{"compound": "ordered Hf0.5Ti0.5O2", "space_group": "P-4m2", "method": "DFT (PBEsol)", "remark": "doubtful", "mean electron mass [electron masses]": 1.02}
{"compound": "MgBAsO5", "space_group": "P3121", "method": "HSE12s", "calculated smallest direct gap [eV]": 5.078}
{"compound": "Pb2GeO4", "space_group": "I4/mmm", "method": "RPA@r²SCAN", "energy of formation [eV per atom]": -1.43}
{"compound": "ordered SrSe0.25Te0.75", "space_group": "Cmmm", "system": "+2.4% uniaxial strain along [100]", "method": "DFT (PBEsol)", "volume [Å³ per atom]": 34.8}
{"compound": "HNiOF", "space_group": "R3m", "system": "spins up-up-down-down", "method": "r2SCAN meta-GGA", "net moment [μB per atom]": 0.00}
{"compound": "TaNb2Mo4", "space_group": "R3m", "method": "r2SCAN meta-GGA", "lattice constant a [Å]": 3.052, "lattice constant c [Å]": 44.46, "density [g/cm³]": 10.42, "mean distance to the nearest neighbour [Å]": 2.703}
{"compound": "La2Hf2O7", "space_group": "P21", "method": "DD-RSH-CAM+SOC", "calculated smallest direct gap [eV]": 7.094}
{"compound": "InGa2BN4", "space_group": "R3m", "method": "HSE06 hybrid DFT", "calculated band gap [eV]": 2.10}
{"compound": "Tl6OSe2", "space_group": "P-3m1", "method": "MVS", "hole mass (harmonic mean over directions) [m_e]": 0.553}
{"compound": "ordered W0.5Mo0.5Te2", "system": "freestanding sheet", "method": "optB86b-vdW", "density of states within about 0.2 eV of the Fermi level [states/eV per atom]": 0.159}
{"compound": "Fe3Pt5CoNi", "space_group": "Pm", "method": "DFT (PBEsol)", "density of states within about 0.2 eV of the Fermi level [states/eV per atom]": 0.885, "spin polarisation near the Fermi level [%]": -50.36, "largest spin moment on one atom [μB]": 2.942}
{"compound": "BaLuTe2F", "space_group": "P4/mmm", "method": "DFT-LDA", "volume [Å³ per atom]": 28.6}
{"compound": "HgSb2SeSCl2", "space_group": "Cm", "method": "r²SCANh", "calculated smallest direct gap [eV]": 1.405, "median energy of the optical transitions [eV]": 4.154}
{"compound": "Hf2IrSi2", "space_group": "C2/m", "system": "at 8 GPa", "method": "r2SCAN meta-GGA", "density of states within about 0.2 eV of the Fermi level [states/eV per atom]": 0.413}
{"compound": "Al2Ti2O7", "space_group": "Fd-3m", "method": "DFT (PBEsol)", "energy of formation [eV per atom]": -2.64}
{"compound": "SnGeSi4N8", "space_group": "I-4", "method": "RS-DDH", "calculated smallest direct gap [eV]": 4.677}
{"compound": "K2PdS2", "space_group": "Pbam", "method": "HSE06 hybrid DFT", "remark": "doubtful: it includes the strain energy of another functional's geometry", "energy relative to the Immm structure [meV/atom]": 20.61}
{"compound": "Ba3GaO", "space_group": "Pm-3m", "method": "HSE06 hybrid DFT", "calculated band gap [eV]": 0.00}
{"compound": "bismuthinite (Bi2S3)", "space_group": "Pnma", "system": "-2% uniaxial strain along [001]", "method": "HSE06+D3(BJ)", "calculated smallest direct gap [eV]": 1.976, "experiment": "Bi2S3 (Pnma): smallest direct gap 1.7 eV (electrodeposited film)"}
{"compound": "GeSi5", "space_group": "P-3m1", "method": "Tersoff (force field)", "lowest optical phonon at the zone centre (negative if imaginary) [cm⁻¹]": 63.91}
{"compound": "FeIr4", "space_group": "C2/m", "system": "-3% biaxial strain in the (001) plane, other dimensions held", "method": "HSE06 hybrid DFT", "net moment [μB per atom]": 0.00}
{"compound": "Ag2ZnSiSSe3", "space_group": "Cm", "system": "-1.2% biaxial strain in the (001) plane", "method": "GW (G0W0 from r²SCAN)", "calculated band gap [eV]": 2.00}
{"compound": "ZrPt6Al", "space_group": "P4/mmm", "method": "MACE-MPA-0 (machine-learned potential)", "shear modulus (Hill average) [GPa]": 87.17, "Young's modulus (Hill average) [GPa]": 232.8, "elastic constant C11 [GPa]": 321.2, "elastic constant C12 [GPa]": 193.5, "elastic constant C13 [GPa]": 192.1, "elastic constant C33 [GPa]": 319.4}
{"compound": "Sn3PbO8", "space_group": "Immm", "method": "vdW-DF-C09", "calculated band gap [eV]": 0.00}